Calculated properties

Formula, Symmetry, Theory, States at the Fermi level per eV per atom of its element (Ta 5d), States at the Fermi level per eV per atom of its element (Nb 4d), States at the Fermi level per eV per atom of its element (Te 5s), States at the Fermi level per eV per atom of its element (Te 5p)
Ta2NbTe6, C2/m, r²SCAN+rVV10, 0.59, 0.94, 0.007, 0.22